Calculated properties

Formula	Space group	System	Functional	Remark	⁶⁹Ga quadrupolar coupling constant C_Q [MHz]	η_EFG	Atomic spin population (Voronoi partitioning) [electrons]	Atomic s spin population ρ_s (PAW sphere) [electrons]	l = 1 component of the spin population in the atom's PAW sphere [electrons]	N_d↑ − N_d↓ in the atom's PAW sphere [electrons]
wurtzite GaN	P63mc	B on Ga's site next to Fe on Ga's site, charge +1, spin 3, about C1 symmetry, nucleus: Ga with 4 N at 1.93 to 1.95 Å, 3.16 Å from the atom with the most spin	HSE06 hybrid DFT	a state with opposed spins is lower; not HSE06's ground state	11.5	0.29	0.005	-0.004	-0.005	0.012